Calculated properties

formula & symmetry & case & theory & density of states within about 0.2 eV of the Fermi energy [states/eV per atom] \\
\hline
trigonal Ti₂CN & P3̄m1 & (101̄0) face, 7.8 Å thick & r2SCAN & 0.594 \\